DFT results

| Compound | Case | Theory | Remark | Result |
|---|---|---|---|---|
| bare Si(100), with buckled dimers (p(2×2)) | Si atom (in C3H10NSi; bonded to N and 3 C) of reacted SiMe3(NHSiMe3) (split into C3H9Si (on Si) and C3H10NSi (on Si)), coverage 0.85 per nm² | PBEsol ΔSCF on r2SCAN+rVV10 geometries | not checked against measurements; other products may be lower | core-level Si 2p3/2 binding-energy shift (relative to Si bonded to N and 3 C in gaseous SiMe3(NHSiMe3)) -0.54 eV |
| (101) face of alpha-cristobalite SiO2 with 2.4 O-bound trimethylsilyl groups and 2.4 OH groups per square nanometre | Si atom (in C3H9Si; bonded to 3 C, and to O of the surface) of the adsorbed product of the step O-H* + SiMe3(NMe2) → O-SiMe3* + HNMe2, surface coverage 0.61 nm⁻² | HSE06 ΔSCF on r2SCAN+rVV10 geometries | not checked against measurements; one of several forms of this termination; the product may have lower forms | Si 2p3/2 binding energy shift with respect to Si bound to one N and 3 C in gaseous (dimethylamino)trimethylsilane -0.19 eV |
| am-InGaZnO4 with a surface OH concentration of 6.9 per nm² | Si atom (in Cl3Si; bonded to 3 Cl, and to O of the surface) of reacted SiCl4 (split into Cl3Si (on O) and Cl (on Ga)), surface coverage 0.86 nm⁻² | r2SCAN ΔSCF on r2SCAN+rVV10 geometries | not checked against measurements; one small patch, and a learned potential made the glass; the surface is metastable, as it has a lower form; other products may be lower | ΔEB(Si 2p3/2) relative to Si bound to 4 Cl in SiCl4(g) -1.85 eV; initial-state contribution to the Si 2p3/2 core-level shift relative to Si bonded to 4 Cl in gas-phase SiCl4 -0.90 eV; screening contribution to the Si 2p3/2 binding energy shift with respect to Si bound to 4 Cl atoms in gaseous SiCl4 -0.95 eV |
| bare (110)-oriented molybdenum surface | Si atom (in Cl3Si; bonded to 3 Cl, and to 2 Mo of the surface) of the adsorbed product of the step SiCl4 → SiCl3* + Cl*, surface coverage 0.89 nm⁻² | r2SCAN ΔSCF on r2SCAN+rVV10 geometries | not checked against measurements; the product may have lower forms | XPS chemical shift of Si 2p3/2 vs. Si bonded to 4 Cl in SiCl4(g) (adsorbate-free surface work function added) -4.38 eV; initial-state contribution to ΔCEBE(Si 2p3/2) w.r.t. Si bonded to 4 Cl in an isolated SiCl4 molecule, with the work function φ of the adsorbate-free slab added -1.21 eV; screening contribution to the Si 2p3/2 binding energy shift with respect to Si bound to 4 Cl in gaseous SiCl4, with the work function of the adsorbate-free surface added -3.17 eV |
| clean NiSi(010) surface (indexed in Pnma with b as the shortest axis) | Si atom (in ClSi; bonded to Cl, and to Ni and 2 Si of the surface) of reacted SiCl2 (split into ClSi (on Ni and Si) and Cl (on Si)), surface coverage 0.89 nm⁻² | RPBE ΔSCF on r2SCAN+rVV10 geometries | not checked against measurements; the thin slab distorts; the surface is metastable, as it has a lower form; other products may be lower | XPS chemical shift of Si 2p3/2 vs. Si bonded to 2 Cl in SiCl2(g) (adsorbate-free surface work function added) -4.73 eV |
| bare (111)-oriented rhodium surface | Si atom (in C6H18N3Si; bonded to 3 N, and to 2 Rh of the surface) of reacted SiH(NMe2)3 (split into C6H18N3Si (on Rh) and H (on Rh)), surface coverage 1.01 nm⁻² | RPBE ΔSCF on r2SCAN+rVV10 geometries | not checked against measurements; other products may be lower | core-level Si 2p3/2 binding-energy shift (relative to Si bonded to H and 3 N in gaseous SiH(NMe2)3, after adding the adsorbate-free surface's work function) -0.33 eV |
| clean c-TaN(100) with a distorted structure | Si atom (in H2ISi; bonded to 2 H and I, and to Ta of the surface) of reacted SiH2I2 (split into H2ISi (on Ta) and I (on Ta)), surface coverage 0.65 nm⁻² | PBEsol ΔSCF on r2SCAN+rVV10 geometries | not checked against measurements; the thin slab distorts; the surface is metastable, as it has a lower form; the slab is probably too thin, so it may be 0.4 eV off; other products may be lower | Si 2p3/2 core-level shift (CLS) referenced to Si with 2 H and 2 I neighbors in the free SiH2I2 molecule, with the adsorbate-free substrate's work function added -4.33 eV |
| am-Al2O3 with a surface OH concentration of 7.2 per nm² | Si atom (bonded to 3 H and Cl, and to O of the surface) of intact adsorbed SiH3Cl, surface coverage 0.90 nm⁻² | HSE06 ΔSCF on r2SCAN+rVV10 geometries | not checked against measurements; one small patch, and a learned potential made the glass; the surface is metastable, as it has a lower form; a bond of the surface opens | Si 2p3/2 photoelectron binding-energy shift ΔEb, taking Si bonded to 3 H and Cl in gaseous SiH3Cl as zero -1.50 eV |